Calculated properties

## GeSn₂N₄ (No. 11)
r2SCAN meta-GGA results
conduction-band effective mass: 0.15 m_0

## ZrGeO4 (I41/a)
revPBE results
conduction-band effective mass: 0.77 m_0

## W₄S₅Se₃ (No. 156)
GFN1-xTB (tight binding) results
conduction-band effective mass: 0.95 m_0

## Ba₂TiSiO₆ (No. 225)
r²SCAN+D3(BJ) results
remark: doubtful
conduction-band effective mass: 1.33 m_0

## K₂NaCl₃ (No. 139), -1% biaxial strain in the (001) plane
DFT (PBE) results
conduction-band effective mass: 0.45 m_0

## Cd₃SeTe₂ (No. 8), +1% uniaxial strain along [001], other dimensions held
DFT (PBE) results
conduction-band effective mass: 0.06 m_0

## Ti₃N₂O₃ (No. 8), -0.5% biaxial strain in the (010) plane
DFT (PBE) results
conduction-band effective mass: 0.88 m_0

## PbS (P63/mmc)
WC results
conduction-band effective mass: 0.27 m_0
experiment: PbS (Fm-3m): electron mass 0.16 m_e (300 K, n-type, 1-17e17 cm-3, apparent Faraday mass assuming spherical energy surfaces, Faraday rotation)

## CdHgZn₃S₅ (No. 160)
DFT-LDA results
conduction-band effective mass: 0.11 m_0

## BAl₂N₃ (No. 186)
r2SCAN meta-GGA results
conduction-band effective mass: 0.49 m_0

## InSb₃Se₃Te₃ (No. 8)
optB88-vdW results
remark: doubtful: the gap is so narrow that the bands may be inverted
conduction-band effective mass: 0.23 m_0

## BaAlSiH (No. 156)
revPBE results
conduction-band effective mass: 0.29 m_0

## Al4PAs3 (Pmm2), -2.4% biaxial strain in the (001) plane, other dimensions held
DFT (PBE) results
conduction-band effective mass: 0.35 m_0

## theta-Al₂O₃, +3% uniaxial strain along [010]
DFT (PBEsol) results
conduction-band effective mass: 0.35 m_0

## 19H-SiC (No. 156), +1.5% uniaxial strain along [0001]
GFN1-xTB (tight binding) results
conduction-band effective mass: 0.62 m_0
experiment: unstrained SiC (α, P63mc): electron mass 0.62 m_e (weighted average over directions)

## HfZr₂TiO₈ (No. 8)
PW91 results
conduction-band effective mass: 1.04 m_0